Computed values

formula; system; functional; remark; log10 of the reaction probability per collision from the gas (300 °C, if the layer doesn't block it)
reaction Al(CH3CH(CH2)CH3)3* → Al(CH3CH(CH2)CH3)2* + CH3CH(CH2)CH3* on Al-terminated θ-CuAl2(001) precovered with 1.1 acac per nm²; 1.83 nm² cell, acac: acetylacetonate; harmonic transition-state theory on rev-vdW-DF2; "this method missed its lab check on clean surfaces' barriers; the barrier may be too high, as the path starts above the reactants' lowest state; the layer rearranges into a higher form than its reference, and a lower one may exist; may be too fast, as any rise to the separated fragments isn't counted"; 0.0
MoF6(a) → MoF5(a) + F(a) on the Mo(110) surface with a preadsorbed hydrogen density of 10.7 atoms/nm²; lateral cell area: 1.12 nm²; harmonic transition-state theory on optB88-vdW//rev-vdW-DF2; "the same calculation in rev-vdW-DF2 missed its lab check on clean surfaces' barriers; the barrier may be too low, as DFT didn't follow the whole path; no saddle was found on the path; may be too fast, as any rise to the separated fragments isn't counted"; 0.0
reaction RuCp2* → Ru(cyclo[CCHCHCHCH])(Cp)* + H* on Ru(0001) precovered with 5.0 O per nm²; lateral cell area: 1.59 nm²; harmonic transition-state theory on RPBE//rev-vdW-DF2; "any barrier to entering the layer is left out; may be too fast, as any rise to the separated fragments isn't counted"; -11.8
bond-breaking step HCOOH* → HCOO* + hydrogen adatom on rhodium (111) with a preadsorbed CO density of 6.0 nm⁻²; lateral cell area: 1.01 nm²; harmonic transition-state theory on r²SCAN+rVV10//rev-vdW-DF2; "the same calculation in rev-vdW-DF2 missed its lab check on clean surfaces' barriers; any barrier to entering the layer is left out; the slab's lower magnetic state isn't used"; 0.0